## Ni4N (Pm-3m)
GGA-PBE results
DOS within ~0.2 eV of E_F: 1.587 states/eV per atom
spin polarization P close to the Fermi level: -51.67 %
modulus of rigidity (Hill average): 62.93 GPa
Young's modulus E in the Hill approximation: 171.2 GPa
C11: 353.7 GPa
C12: 129.9 GPa

## trigonal Pb3GeSn2 (P3m1)
SCAN results
DOS within ~0.2 eV of E_F: 0.202 states/eV per atom

## orthorhombic GaCuF4 (Cmmm)
GGA-PBE results
remark: doubtful
DOS within ~0.2 eV of E_F: 0.224 states/eV per atom

## cubic CdAu (Pm-3m), lattice fixed to that of AuZn
GGA-PBEsol results
DOS within ~0.2 eV of E_F: 0.224 states/eV per atom
average electron speed at the Fermi level: 15.51 10⁵ m/s
C11: 294.8 GPa
C12: 301.8 GPa
C44: 131.6 GPa
experimental value: unstrained CdAu (bcc, Pm-3m): C11 90.3 GPa (single crystal, ordered), C12 82.9 GPa (single crystal, ordered); unstrained CdAu (bcc, ordered, Pm-3m): C44 43.9 GPa (single crystal)